Simulation summary

Q: What does HISS give for the FeCo₃ (112̄0) surface [R3̄m, No. 166] (film thickness 3.7 Å)?
A: The density of states within about 0.2 eV of the Fermi energy is 0.126 states/eV per atom, the spin polarisation in the vicinity of the Fermi level is 76.10 % and the highest spin magnetic moment among all atomic sites is 3.358 Bohr magnetons.

Task: estimate the WC result for the Ba₃Ga₂Ge₂ (010) surface [Immm, No. 71] (film thickness 7.5 Å).
Answer: density of states within about 0.2 eV of the Fermi energy 0.584 states/eV per atom

Q: What does r²SCAN give for the BaAu₂InSn (100) surface [I4̄m2, No. 119] (film thickness 9.3 Å) (remark: doubtful)?
A: The density of states within about 0.2 eV of the Fermi energy is 0.452 states/eV per atom.

Task: estimate the vdW-DF-cx result for the IrBiO₄ (001) surface [P2₁/c, No. 14] (film thickness 7.3 Å).
Answer: density of states within about 0.2 eV of the Fermi energy 0.625 states/eV per atom

Task: estimate the GGA-PBEsol result for AgMnSe₂ [P3̄m1, No. 164].
Answer: density of states within about 0.2 eV of the Fermi energy 0.431 states/eV per atom, Fermi velocity averaged over the Fermi surface 3.680 10⁵ m/s, spin polarisation in the vicinity of the Fermi level 58.84 % and highest spin magnetic moment among all atomic sites 3.798 Bohr magnetons

Q: What does HSE give for Zr2Rh2Au [P4/mbm]?
A: The density of states within about 0.2 eV of the Fermi energy is 0.568 states/eV per atom.

Q: What does GGA-PBEsol give for Ca₂W₂N₅ [C2/m, No. 12]?
A: The density of states within about 0.2 eV of the Fermi energy is 0.188 states/eV per atom, the arithmetic mean of the Voigt and Reuss shear moduli is 52.16 GPa, the VRH-averaged elastic modulus E is 138.4 GPa, the ν_VRH is 0.327, the polycrystalline longitudinal sound velocity is 5.513 km s⁻¹ and the isotropic aggregate VS is 2.798 km s⁻¹.

Task: estimate the DFT-LDA result for Zr₆In₂N [Fm3̄m, No. 225].
Answer: density of states within about 0.2 eV of the Fermi energy 1.217 states/eV per atom

Q: What does r²SCAN give for the SrCuMnGe₂ (100) surface [I4̄m2, No. 119] (film thickness 8.4 Å)?
A: The density of states within about 0.2 eV of the Fermi energy is 0.334 states/eV per atom, the spin polarisation in the vicinity of the Fermi level is 50.29 % and the highest spin magnetic moment among all atomic sites is 3.932 Bohr magnetons.

Q: What does r²SCAN give for the orthorhombic IrSi (010) surface (film thickness 8.1 Å)?
A: The density of states within about 0.2 eV of the Fermi energy is 0.445 states/eV per atom.

Task: estimate the GGA-PBEsol result for the Nb₂Co₃Sn (101̄0) surface [P6₃/mmc, No. 194] (film thickness 4.3 Å).
Answer: density of states within about 0.2 eV of the Fermi energy 1.459 states/eV per atom and highest spin magnetic moment among all atomic sites 0.757 Bohr magnetons

Task: estimate the HLE17 result for the (110) surface of Y4AgZn [P4/mmm] (5.0 Å film).
Answer: density of states within about 0.2 eV of the Fermi energy 1.312 states/eV per atom

Task: estimate the r²SCAN result for the Sr₃AgIn (001) surface [Cmcm, No. 63] (film thickness 8.5 Å).
Answer: density of states within about 0.2 eV of the Fermi energy 0.861 states/eV per atom

Q: What does GGA-PBEsol give for K₂Pd₂CoS₄ [Fmmm, No. 69]?
A: The density of states within about 0.2 eV of the Fermi energy is 0.336 states/eV per atom, the spin polarisation in the vicinity of the Fermi level is -99.19 %, the arithmetic mean of the Voigt and Reuss shear moduli is 8.12 GPa, the VRH-averaged elastic modulus E is 22.23 GPa, the highest spin magnetic moment among all atomic sites is 0.916 Bohr magnetons and the ν_VRH is 0.369.

Task: estimate the MS-B86bl result for a 2D form of Mo₂ReSe₆ [Cm, No. 8] (1-layer slab).
Answer: density of states within about 0.2 eV of the Fermi energy 0.461 states/eV per atom

Q: What does GGA-PBEsol give for a (110)-oriented slab of YScCu (thickness ≈ 12 Å, indices referred to the ordered cell, Zn substituted for the outermost Cu)?
A: The density of states within about 0.2 eV of the Fermi energy is 1.465 states/eV per atom.

Q: What does BLYP give for a (100)-oriented slab of Fe₇Ni₃ (parent-cubic {110} orientation, thickness of about 13 Å, with replacement of the outermost iron by manganese)?
A: The density of states within about 0.2 eV of the Fermi energy is 1.015 states/eV per atom, the spin polarisation in the vicinity of the Fermi level is -40.11 % and the highest spin magnetic moment among all atomic sites is 3.881 Bohr magnetons.

Task: estimate the TASK result for the (100) surface of ZrSbSe [Immm] (5.6 Å film) (remark: doubtful).
Answer: density of states within about 0.2 eV of the Fermi energy 0.402 states/eV per atom

Task: estimate the r²SCAN result for the (100) surface of ZrS [P4/nmm] (16.1 Å film).
Answer: density of states within about 0.2 eV of the Fermi energy 0.497 states/eV per atom

Task: estimate the rev-vdW-DF2 result for La₃Al₄Ge₂ [C2/m, No. 12].
Answer: density of states within about 0.2 eV of the Fermi energy 0.351 states/eV per atom

Task: estimate the r²SCAN result for the (101) surface of CoAuSn4 [P4/mmm] (11.1 Å film).
Answer: density of states within about 0.2 eV of the Fermi energy 0.467 states/eV per atom

Task: estimate the DFT-LDA result for a (001) film of Ti2Nb (about 13 Å thick, with Ta for the outermost Ti).
Answer: density of states within about 0.2 eV of the Fermi energy 1.222 states/eV per atom

Q: What does r²SCAN give for SrAgCu₂Sb₂ [P3̄m1, No. 164]?
A: The density of states within about 0.2 eV of the Fermi energy is 0.451 states/eV per atom.

Task: estimate the HSE result for a (100)-oriented slab of SrAu₂Al₂ (thickness ≈ 9 Å, indices referred to the ordered cell, Ga substituted for the outermost Al).
Answer: density of states within about 0.2 eV of the Fermi energy 0.516 states/eV per atom

Task: estimate the DFT-LDA result for the Ag₃Cu₂ (110) surface [P4mm, No. 99] (film thickness 8.1 Å) (remark: doubtful).
Answer: density of states within about 0.2 eV of the Fermi energy 0.333 states/eV per atom

Q: What does HSE12s give for the MgLa₂ (001) surface [Cmcm, No. 63] (film thickness 11.4 Å) (remark: doubtful: the cells may differ in a second way, such as a distortion that only some of them made, so their differences needn't come from the stated change)?
A: The density of states within about 0.2 eV of the Fermi energy is 0.965 states/eV per atom.

Task: estimate the vdW-DF3-opt1 result for the (110) surface of V5RhPt4 [P4/mmm] (7.6 Å film).
Answer: density of states within about 0.2 eV of the Fermi energy 1.368 states/eV per atom

Task: estimate the mBEEF result for the HfIrSn (110) surface [F4̄3m, No. 216] (film thickness 11.1 Å).
Answer: density of states within about 0.2 eV of the Fermi energy 0.873 states/eV per atom

Q: What does r²SCAN give for the (110) surface of Ta5Mo4Co [P4/mmm] (4.5 Å film) (remark: doubtful)?
A: The density of states within about 0.2 eV of the Fermi energy is 1.180 states/eV per atom.

Q: What does BEEF-vdW give for CoPdNi2 [P-6m2]?
A: The density of states within about 0.2 eV of the Fermi energy is 1.269 states/eV per atom, the Fermi velocity averaged over the Fermi surface is 2.688 10⁵ m/s, the spin polarisation in the vicinity of the Fermi level is -72.94 % and the highest spin magnetic moment among all atomic sites is 1.795 Bohr magnetons.

Task: estimate the GGA-PBEsol result for the (111) surface of EuTl3 [Pm-3m] (8.2 Å film) (remark: doubtful).
Answer: density of states within about 0.2 eV of the Fermi energy 1.302 states/eV per atom

Q: What does HISS give for Cu₈P [I4/mmm, No. 139]?
A: The density of states within about 0.2 eV of the Fermi energy is 0.207 states/eV per atom.